Formula, Space group, Theory, Result
NbNiRhZn, I-4m2, r²SCAN, formation energy -0.40 eV/atom
Sr2PdSi3, Fmmm, r²SCAN, mean Bader basin volume (Sr) 19.2 Å³; mean Bader basin volume (Pd) 26.8 Å³; mean Bader basin volume (Si) 24.6 Å³
Sr3Pd2Sb3, Cmcm, r²SCAN+rVV10, states at the Fermi level 0.28 per eV per atom
RbTlO, C2/m, r²SCAN+rVV10, energy above hull 0.0 meV/atom; cohesive energy 3.12 eV/atom; density 6.82 g/cm³; formation energy with spin-orbit coupling -1.089 eV/atom
HfZr2Fe, C2/m, r²SCAN, largest spin moment within a sphere 1.63 μB
Ca3Ni2Sn4, C2/m, r²SCAN, mean Bader charge (Ca) 1.37 e; mean Bader charge (Ni) -0.60 e; mean Bader charge (Sn) -0.73 e
filled beta-Mn-type Mo3Re2C, -, r²SCAN, mean Bader charge (Mo) 0.82 e; mean Bader charge (Re) -0.47 e; mean Bader charge (C) -1.51 e
ScZrAl4, F-43m, r²SCAN, mean Bader charge (Sc) 1.38 e; mean Bader charge (Zr) 0.92 e; mean Bader charge (Al) -0.57 e